First-principles data

At the PW91 level, SnHfScKO6 [Pm] (remark: doubtful: the cell and its end members may not have kept one structure) shows an energy of mixing from KScSn2O6 and KScHf2O6 in the Pmm2 structure of -2.762 meV/atom.